Simulation summary

At the r2SCAN+D3(BJ) level, BiSe2 (#12) shows an average distance from the Se site to the atoms in its nearest-neighbour shell of 2.742 angstrom. At the GGA-PBEsol level, ordered W0.5Mo0.5Se3 (#4) shows an average distance from the Se site to the atoms in its nearest-neighbour shell of 2.415 angstrom. According to GGA-PBEsol, BaPSe3 (P21/c) has an average distance from the Se site to the atoms in its nearest-neighbour shell of 2.196 angstrom. According to GGA-PBEsol, HfSe2 (#14) has an average distance from the Se site to the atoms in its nearest-neighbour shell of 2.710 angstrom. According to PBE+D3(BJ), SnGeGaSb3Se8 (#6) has an average distance from the Se site to the atoms in its nearest-neighbour shell of 2.909 angstrom. At the GGA-PBEsol level, ordered Zr0.5Ti0.5Se2 (#11) shows an average distance from the Se site to the atoms in its nearest-neighbour shell of 2.671 angstrom. At the GGA-PBE level, Lu4O3Se3 (#8) shows an average distance from the Se site to the atoms in its nearest-neighbour shell of 2.877 angstrom. According to GGA-PBE, LuAlSe3 (#12) has an average distance from the Se site to the atoms in its nearest-neighbour shell of 2.714 angstrom. At the GGA-PBE level, TaVSe5 (#12) shows an average distance from the Se site to the atoms in its nearest-neighbour shell of 2.497 angstrom. At the LDA level, monoclinic Ga2Se3 shows an average distance from the Se site to the atoms in its nearest-neighbour shell of 2.411 angstrom. According to GGA-PBEsol, SrC2N2Se2 (C2/c) has an average distance from the Se site to the atoms in its nearest-neighbour shell of 1.780 angstrom.